DFT results

[derived from a search for surface states (r2SCAN)] SiS2O8 (No. 14): surface-to-bulk band gap ratio (semilocal DFT) = 87 %
[r2SCAN with spin-orbit coupling, by independent particles and with the shift to HSE06's gap, where absorption reaches 1 per μm] Bi2Li2RbSbTe3Se3 (No. 12), gap: HSE06, wavelength: 500, thickness: 500 (remark: by direct transitions alone, 0.27 eV above the indirect gap): threshold energy hν for an absorption coefficient of 1 per μm including the spin-orbit interaction = 1.23 eV
[r2SCAN] RhNi (No. 141): mean atomic volume = 12 Å3/atom
[r2SCAN] Co2MoAl (Fm-3m): net magnetization = 0.7 μ_B/atom
[r2SCAN] ordered Hf0.75Zr0.25Ni (No. 44): mean atomic volume = 16 Å3/atom
[r2SCAN] NaCa14B5N15 (P4/m): formation energy from the elements = -1.2 eV/atom
[HSE06] pyrochlore Ti2La2O7 (No. 227): computed minimum direct band gap = 4.43 eV; vs lab value: Ti2La2O7 (P21): optical gap = 4.0 eV
[r2SCAN+rVV10] Nb4Hf4CsSi8Sb4Te4 (No. 65): net magnetization = 0.0 μ_B/atom
[r2SCAN] GeAs (No. 160): modulus of rigidity (G) = 23 GPa, Young's modulus = 57 GPa
[r2SCAN] Ir4BiPb3O14 (No. 166), neutral O monovacancy (VO), oxygen-rich environment: defect formation energy = 0.3 eV
[r2SCAN] OsHfBi12Y2O24 (No. 148): mean atomic volume = 17 Å3/atom
[r2SCAN] Pd16Zr6Si7 (No. 160): modulus of rigidity (G) = 52 GPa, Young's modulus = 142 GPa
[an optimally tuned hybrid with spin-orbit coupling] TiCs2TeS2 (No. 63): computed bandgap energy = 2.4 eV
[r2SCAN] AlEu (No. 59): maximum atomic magnetic moment μ_max = 7.01 μ_B, saturation magnetization = 1.58 T, magnitude of the spin polarisation P at the Fermi energy = 58 %, FM stabilisation energy against the most favourable competing order = 12 meV per magnetic atom
[r2SCAN+U] Bi2Mg7NiO11 (Aem2): modulus of rigidity (G) = 71 GPa, Young's modulus = 176 GPa
[r2SCAN+rVV10] Zn9P2Se6 (No. 44): incompressibility = 68 GPa
[r2SCAN] BeZn3O4 (No. 31), (120) facet: surface formation energy = 1.2 J/m^2
[r2SCAN] Al2SbO5F (No. 62): modulus of rigidity (G) = 119 GPa, Young's modulus = 297 GPa
[r2SCAN] MgCa2Li2SiN4 (No. 12): mean atomic volume = 11 Å3/atom
[r2SCAN+rVV10] Bi4PtRh3SrK (No. 2), (01-1) facet: surface formation energy = 0.8 J/m^2
[r2SCAN] GaZn2F7 (No. 2), (010) facet: ionization energy = 9.0 eV
[HSE06] Ca9As2S6 (No. 62): computed bandgap energy = 1.5 eV
[r2SCAN] Hf2CaN3 (No. 12): computed bandgap energy = 0.0 eV
[r2SCANh] In5LiSe4S4 (No. 216): formation energy from the elements = -0.8 eV/atom